PBEsol run on Y2RhGa6 [P-3, No. 147], neutral rhodium on the yttrium site, 27-atom host supercell finished: density of states within about 0.4 eV of the Fermi level = 0.471 states/eV per atom
r²SCAN-L run on Sb3Se2 [R-3m, No. 166], sulfur atom occupying a selenium lattice site, 1/14 substitution finished: density of states within about 0.4 eV of the Fermi level = 0.515 states/eV per atom
rev-vdW-DF2 run on Sr2NiCuAs2 [P-6m2, No. 187], neutral copper vacancy, 24-atom host supercell (remark: doubtful) finished: density of states within about 0.4 eV of the Fermi level = 0.514 states/eV per atom
r²SCAN-L run on Zr3Pd2Zn [P4mm, No. 99], neutral palladium vacancy (13-fold site), 24-atom host supercell finished: density of states within about 0.4 eV of the Fermi level = 0.815 states/eV per atom
AM05 run on Ba2SnBiO6 [Fm-3m] finished: density of states within about 0.4 eV of the Fermi level = 0.110 states/eV per atom
HSE06 run on AuAg4In7 [Amm2, No. 38], neutral gold on the indium site (10-fold site), 24-atom host supercell finished: density of states within about 0.4 eV of the Fermi level = 0.323 states/eV per atom
PBEsol run on CoPdNi [P3m1, No. 156], gold atom occupying a nickel lattice site (site 3 of 4), 25% Au-doped finished: density of states within about 0.4 eV of the Fermi level = 1.099 states/eV per atom, spin polarisation near the Fermi level = -56.62 %, net spin moment of the cell = 10.02 μB, largest spin moment on one atom = 1.892 μB
HSE06 run on RuAl6 [Cmcm, No. 63], germanium atom occupying a ruthenium lattice site, 1/4 substitution finished: density of states within about 0.4 eV of the Fermi level = 0.310 states/eV per atom
LDA run on NiPdAl2Pb2 [P-4m2, No. 115] finished: density of states within about 0.4 eV of the Fermi level = 0.344 states/eV per atom
r²SCAN+D3(BJ)-ATM run on TaMo3Ge4Si4 [Pm, No. 6] finished: density of states within about 0.4 eV of the Fermi level = 0.196 states/eV per atom
optB88-vdW run on Sr4MgZn3 [Pmm2] finished: density of states within about 0.4 eV of the Fermi level = 0.910 states/eV per atom
r²SCAN+SOC run on MoN [P3m1] finished: density of states within about 0.4 eV of the Fermi level = 0.552 states/eV per atom
PBEsol run on RhCo6Ni2Al3 [Fmmm, No. 69], neutral nitrogen interstitial defect, 36-atom host supercell (remark: doubtful: it relaxed to a cell whose proportions differ from the given one's by over 8%) finished: density of states within about 0.4 eV of the Fermi level = 1.164 states/eV per atom, spin polarisation near the Fermi level = -38.20 %, net spin moment of the cell = 21.14 μB, largest spin moment on one atom = 1.296 μB
PBEsol run on Mg2Hf2Pt3 [R3m, No. 160], neutral platinum vacancy (site 1 of 3), 28-atom host supercell finished: density of states within about 0.4 eV of the Fermi level = 0.466 states/eV per atom
HSE06 run on MnFe4B2P [Fmmm, No. 69], chlorine atom occupying a phosphorus lattice site, 1/4 substitution finished: density of states within about 0.4 eV of the Fermi level = 0.297 states/eV per atom, spin polarisation near the Fermi level = -27.72 %, net spin moment of the cell = 51.07 μB, largest spin moment on one atom = 3.111 μB
PBEsol+SOC run on Cu3Au-type TiPt3 finished: density of states within about 0.4 eV of the Fermi level = 0.735 states/eV per atom